First-principles data

According to r2SCAN, Ba2NiRh2 (Immm) has a mean atomic volume of 23.5 Å³/atom. According to r2SCAN, Gd4Ni13C4 (Cmmm) has an elastic constant C11 of 274 GPa, an elastic constant C12 of 141 GPa, an elastic constant C13 of 101 GPa, an elastic constant C22 of 258 GPa, an elastic constant C23 of 110 GPa and an elastic constant C33 of 271 GPa.